Simulation summary

Calculations on BiIn2CuSe2 (No. 119) with HSE06 yield a calculated band gap of 0.00 eV.